- indium zinc oxide (amorphous, 2 In per 1 Zn), In atom (neighbours O at 2.11, 2.16, 2.17, 2.19, 2.22 and 2.25 Å; nearest metal In at 3.17 Å), quenched sample no. 7, free of defects: HSE06 ΔSCF on r2SCAN geometries (remark: not checked against measurements; a learned potential made the glass) ΔBE(In 3d) relative to the In mean in the defect-free film -0.32 eV